Calculated properties

Q: What does r2SCAN give for the 193Ir Mössbauer parameters of IrYbGe3 in I4mm?
A: The quadrupolar splitting for Ir is -0.76 mm/s, the Ir-site Vzz is -4.91 ×10²¹ V/m² and the electric field gradient asymmetry η at the iridium nucleus is 0.00.

Q: What does DD-RSH-CAM give for substitutional In on the Sn site in α-stannous selenide in Pnma?
A: The (+1/0) CTL above the VBM is 0.29 eV, the (+1/0) CTL below the CBM is 0.68 eV, the (0/−1) CTL above the VBM is 0.30 eV and the (0/−1) CTL below the CBM is 0.66 eV.

Q: What does r2SCAN give for V4SrK2O12 in P4/nbm (at T = 300 K)?
A: The lattice thermal conductivity κL is 1.4 W/mK, the κL (isotopically pure) is 1.4 W/mK, the lattice thermal conductivity κL for 100 nm grains is 1.3 W/mK, the thermal diffusivity due to phonons is 0.73 mm²/s and the heat-capacity-weighted anharmonic linewidth-to-frequency ratio in percent is 3.8.

Task: estimate the r2SCAN result for CaMo2O4 in Pnma.
Answer: asymptotic Curie temperature -941 K

Task: estimate the HSE06 result for F on Te's site in rock-salt PbTe in Fm-3m.
Answer: (+1/−1) CTL above the VBM 0.96 eV and (+1/−1) CTL below the CBM 0.19 eV

Task: estimate the HSE06 with spin–orbit coupling result for magnesium tetraphosphide in P2_1/c.
Answer: Seebeck coefficient S of the undoped material at 600 K along the principal axis of lowest conductivity 107 uV/K

Q: What does r2SCAN+rVV10 with HSE06 band edges give for Mg2V2O7(001) [P-1] covered by BaMg2Bi2(0001) [P-3m1] (remark: this method missed its lab check)?
A: The band offset VBM(film) − VBM(substrate) is 4.23 eV and the band offset CBM(film) − CBM(substrate) is 0.50 eV.

Q: What does r2SCAN give for CsNa2Be6B5O15 in C2 (at T = 300 K)?
A: The κph ∥ a is 1.6 W/mK.

Task: estimate the r2SCAN with spin–orbit coupling result for Ir3MnSc2Si4 in P-4m2.
Answer: magnetocrystalline anisotropy K 0.88 MJ/m³ and magneto-crystalline anisotropy energy E_MCA 0.86 meV per magnetic atom

Q: What does r2SCAN with spin–orbit coupling give for Ga2NiFe6 in Immm?
A: The magnetocrystalline anisotropy K is 0.036 MJ/m³ and the magneto-crystalline anisotropy energy E_MCA is 0.0035 meV per magnetic atom.

Q: What does r2SCAN give for SnAl2Pt2RhY3 in Amm2?
A: The Pt-site Vzz is 39.2 ×10²¹ V/m² and the electric field gradient asymmetry η at the platinum nucleus is 0.05.

Q: What does r2SCAN with spin–orbit coupling give for VMgTlCl6 in C2/c?
A: The μ_orb of V (spins ∥ [1 0 −4]) is -0.036 μB.

Q: What does r2SCAN+rVV10 give for Sn(100) deposited on TiC(110)?
A: The W_sep is 1.82 J m-2.

Q: What does r2SCAN give for Au4Ag4Ge in I4/mmm?
A: The Au-site Vzz is -2.99 ×10²¹ V/m², the electric field gradient asymmetry η at the gold nucleus is 0.14, the absolute value of the nuclear quadrupole coupling constant of gold is 39.6 MHz and the highest pure quadrupole resonance frequency of gold is 19.9 MHz.

Q: What does a learned potential give for amorphous Sb15Se74.8S10.2 (remark: the network and its density may be an artifact of the potential)?
A: The mean number of nearest neighbours per atom is 2.177.

Task: estimate the result of a learned potential for a-Sb18S82 (remark: the network and its density may be an artifact of the potential).
Answer: mean number of nearest neighbours per atom 2.193

Task: estimate the r2SCAN+rVV10 shifted to the HSE06 gap result for C14H12CuN6O2S2 in P-1.
Answer: direct optical absorption onset E_onset at 10 μm⁻¹ 3.78 eV

Q: What does r2SCAN with HSE06 band edges give for interstitial Ca in CaAgP in P-62m (in the growth that favours it most) (remark: further charges may be stable)?
A: The defect formation energy E^f for a mid-gap Fermi level is 4.31 eV.

Q: What does r2SCAN+rVV10 give for Sr5As2OSe in Cmc2_1?
A: The 1D u_rms(Sr) at 298 K is 0.110 angstrom, the 1D u_rms(As) at 298 K is 0.105 angstrom, the 1D u_rms(O) at 298 K is 0.117 angstrom and the 1D u_rms(Se) at 298 K is 0.109 angstrom.

Task: estimate the r2SCAN+rVV10 with HSE06 band edges result for Fm-3m NiO(100) on I4mm Pb2ZrTiO6(110) [perovskite (100)].
Answer: band offset VBM(film) − VBM(substrate) 0.36 eV and band offset CBM(film) − CBM(substrate) 1.87 eV

Q: What does r2SCAN with HSE06 band edges give for Pm on Ca's site in Ca2VO4Cl in Pbcm (site 4c at 0.12 0.25 0, in the growth that favours it most) (remark: further charges may be stable)?
A: The defect formation energy ΔHD,q (q = 0, EF = EV) is 0.78 eV.

Q: What does r2SCAN with spin–orbit coupling give for copper iron disulfide in I-42d?
A: The m_orb(Fe) for M ∥ c is 0.040 μB and the μ_orb of Fe (spins ∥ [1 −1 0]) is 0.038 μB.

Q: What does r2SCAN give for A-type yttrium sesquioxide?
A: The hole polaron effective mass is 2.4 m0.

Task: estimate the r2SCAN+rVV10 result for IrCaBr6 in C2/m.
Answer: magnitude of the Ir spin magnetic moment with spin-orbit coupling 0.30 μB and total spin moment (SOC included) 0.59 μB per formula unit

Q: What does HSE06 give for substitutional Ni on the Si site in a-La18.18Si18.18O63.64 (at.%) (remark: this method failed its lab check; a learned potential made the glass)?
A: The standard deviation of the (-1/-2) charge transition level above the VBM across sites is 0.39 eV and the standard deviation of the (-2/-3) charge transition level above the VBM across sites is 0.40 eV.

Task: estimate the r2SCAN with spin–orbit coupling result for Pd6VHf in P6_3/mmc.
Answer: m_orb(V) for M ∥ c 0.006 μB and μ_orb of V (spins ∥ a) -0.002 μB

Q: What does r2SCAN+rVV10 with HSE06 band edges give for Fe on Te's site in Bi6TeO12 in R-3 (in the growth that favours it most) (remark: further charges may be stable)?
A: The defect formation energy ΔHD,q (q = -4, EF = EV) is 10.11 eV and the defect formation energy ΔHD,q (q = -5, EF = EV) is 12.01 eV.

Task: estimate the r2SCAN with spin–orbit coupling result for InSbS3 in Pnma.
Answer: intrinsic Scc(900 K) -157 uV/K

Q: What does a learned potential give for a-Si6Sb23Se71 (remark: the network and its density may be an artifact of the potential)?
A: The mean number of nearest neighbours per atom is 2.409.

Q: What does r2SCAN give for In2RhCo2Sc5 in P4/mbm?
A: The mean spins by Hirshfeld partitioning (Co) is 0.66 μB.

Q: What does r2SCAN with spin–orbit coupling give for holes in CsS3 in P-1?
A: The S at carrier concentration 1e+21 cm⁻³ and T = 300 K is 51 uV/K.

Task: estimate the r2SCAN result for Rh4PtGa5 in P4/mmm.
Answer: Pt-site Vzz 4.29 ×10²¹ V/m² and electric field gradient asymmetry η at the platinum nucleus 0.00